DFT results

Formula & Space group & Case & Theory & Result \\
\hline
gamma2-Mn$_{5}$Al$_{8}$ & - & Co$_{\mathrm{Mn}}$ (next to 6 Al and 6 Mn), on 1 of 10 sublattice sites & r2SCAN+rVV10 & density of states within about 0.4 eV of the Fermi level 0.493 states/eV per atom; spin polarisation near the Fermi level -25.67 %; net spin moment of the cell 26.4 μB; largest spin moment on one atom 3.393 μB \\
TaMn$_{4}$Cd & No. 216 & - & vdW-DF-cx & density of states within about 0.4 eV of the Fermi level 1.217 states/eV per atom; spin polarisation near the Fermi level 30.88 %; largest spin moment on one atom 0.587 μB \\
Co$_{2}$NiCuAl$_{4}$ & No. 25 & Pd$_{\mathrm{Co}}$ (site 2 of 2), on 1 of 8 sublattice sites & HSE12s & density of states within about 0.4 eV of the Fermi level 0.204 states/eV per atom \\
Ti$_{3}$VN$_{4}$ & No. 65 & - & MS0 & density of states within about 0.4 eV of the Fermi level 0.469 states/eV per atom \\
CdI2-type zirconium ditelluride & - & Li$_{\mathrm{Zr}}$, on 1 of 9 sublattice sites & r2SCAN+rVV10 & density of states within about 0.4 eV of the Fermi level 0.317 states/eV per atom \\
Sr$_{2}$Au$_{3}$AgGa$_{4}$ & No. 21 & - & DFT-HSE06 & density of states within about 0.4 eV of the Fermi level 0.390 states/eV per atom \\
NbTi$_{2}$Si$_{2}$C$_{5}$ & No. 156 & Ge$_{\mathrm{C}}$ (next to 3 Si and 1 Ti), on 1 of 15 sublattice sites & HISS & density of states within about 0.4 eV of the Fermi level 0.228 states/eV per atom \\
IrGe$_{4}$ & No. 152 & Pt$_{\mathrm{Ir}}$, on 1 of 6 sublattice sites & MS0 & density of states within about 0.4 eV of the Fermi level 0.215 states/eV per atom \\
Mg$_{2}$Rh$_{5}$B$_{4}$ & No. 69 & N$_{\mathrm{B}}$, x_N = 25% & DFT-HSE06 & density of states within about 0.4 eV of the Fermi level 0.252 states/eV per atom \\
MgTiCu$_{4}$In$_{2}$ & No. 123 & - & DFT-r2SCAN & density of states within about 0.4 eV of the Fermi level 0.338 states/eV per atom \\
VPt$_{3}$Se$_{5}$Te$_{3}$ & No. 156 & - & rVV10 & density of states within about 0.4 eV of the Fermi level 0.428 states/eV per atom; spin polarisation near the Fermi level 46.85 %; largest spin moment on one atom 1.697 μB \\
PtSi$_{2}$ & No. 58 & Sn$_{\mathrm{Pt}}$, on 1 of 8 sublattice sites & r2SCAN+rVV10+SOC & density of states within about 0.4 eV of the Fermi level 0.253 states/eV per atom \\